Simulation summary

* amorphous SiO2 surface at a coverage of 4.1 Si-CH3 groups per nm², O atom (in O2; bonded to O, and to Si of the surface) of reacted O3 (split into CH3O (with CH3 from the slab, with no bond to the surface) and O2 (on C and Si)), adsorbed at a surface density of 0.69 × 10¹⁴ per cm²: HSE06 ΔSCF on r²SCAN+rVV10 geometries (remark: not checked against measurements; one small patch, and a learned potential made the glass; other products may be lower) BE(O 1s) − BE(O 1s, O bonded to O in O3 gas) -3.57 eV
* Al2O3 on (0001)-oriented Al0.25Ga0.75N, O atom (bonded to 3 Al at 1.76 to 1.86 Å; 2.5 Å from the defect's centre; 2.9 Å into the amorphous Al2O3 from the interface at the N face (000-1) of Al0.25Ga0.75N) at an O vacancy (charge +2; 1.1 Å into the amorphous Al2O3 from the interface at the N face (000-1) of Al0.25Ga0.75N) in a stack: r²SCAN ΔSCF on HSE06 geometries (remark: atoms' shifts narrowly missed their lab check; one small model of the interface; the glass has partly ordered; includes a wider rearrangement of the stack) O 1s core-level shift relative to the same atom in the defect-free structure 0.90 eV
* amorphous InGaZnO4 with a low mass density of 5.24 g cm⁻³, O atom (neighbours In at 2.07 Å (which has 4 O), In at 2.16 Å (5 O), In at 2.18 Å (6 O); 3.63 Å from the defect) at an O vacancy holding two H (charge 0; as two H on metals; the missing O was bonded to 2 Ga and 2 Zn; nearest metals Ga at 1.8 Å, Zn at 2.1 Å, Ga at 2.7 Å, Zn at 2.7 Å and Zn at 3.6 Å): LAK ΔSCF on r²SCAN geometries (remark: not checked against measurements; a learned potential made the glass; includes a lasting rearrangement of the glass) ΔEB(O 1s) with respect to the pristine-film O average -0.90 eV
* indium gallium oxide (amorphous, 1 In per 5 Ga), O atom (neighbours Ga at 1.84 Å (which has 4 O), Ga at 1.85 Å (5 O), Ga at 1.95 Å (5 O)), quenched, defect-free, sample ID 2: HSE06 ΔSCF on r²SCAN geometries (remark: not checked against measurements; a learned potential made the glass) ΔEB(O 1s) with respect to the pristine-film O average 0.43 eV
* SiO2/Si(001) stack (structure 2), O atom (bonded to 2 Si at 1.62 to 1.64 Å with an angle of 145°; 3.4 Å from the defect's centre; 1.4 Å into the amorphous SiO2 from the interface) at a Si dangling bond (backed by three Si, a model of the Pb1 centre) (charge 0; spin moment 1 μB; 1.1 Å into the Si from the interface) in a stack: PBEsol ΔSCF on HSE06 geometries (remark: atoms' shifts narrowly missed their lab check; one small model of the interface; the mean of any spin-split line) ΔBE(O 1s) vs. the interior mean of defect-free amorphous SiO2 -0.37 eV
* amorphous InGa3Zn2O8 capped with amorphous Al2O3, O atom (bonded to 1 H at 0.98 Å and 2 Al at 1.78 to 1.87 Å; bonded to the added H; 2.4 Å into the amorphous Al2O3 from the interface) at an O vacancy with added 2 H (charge +4; 1.1 Å into the amorphous Al2O3 from the interface) in a stack: PBEsol ΔSCF on HSE06 geometries (remark: atoms' shifts narrowly missed their lab check; one small model of the interface; includes a wider rearrangement of the stack; atoms move off their sites; the passivant doesn't stay bonded at the defect) O 1s core-level shift relative to the same atom in the defect-free structure 2.70 eV, initial-state contribution to the O 1s core-level shift relative to the same atom without the defect 2.35 eV, final-state component of the O 1s CLS vs. the same atom in the defect-free cell 0.35 eV
* 1 ML H(fcc)/Ru(0001), O atom (in CHOS; bonded to C) of reacted COS (turned into CHOS (with H from the slab, on Ru)), adsorbed at a surface density of 0.99 × 10¹⁴ per cm²: PBEsol ΔSCF on r²SCAN+rVV10 geometries (remark: not checked against measurements; other products may be lower; a charge-transfer final state, so the main line may lie higher) O 1s binding energy plus the adsorbate-free surface's work function minus the 1s binding energy of O bonded to C in gaseous COS -4.05 eV
* HfO2 on indium-terminated (001) InAs, O atom (bonded to 4 Hf at 2.11 to 2.24 Å; 3.3 Å into the amorphous HfO2 from the interface) in a stack: HSE06 ΔSCF (remark: atoms' shifts narrowly missed their lab check; one small model of the interface) O 1s core-electron binding energy shift (ΔCEBE), with the a-HfO2 interior average set to zero 0.01 eV